DFT results

rev-vdW-DF2 predicts that Nb₃Se₂S₄ [P1, #1] has a ΔEf of -1.10 eV/atom.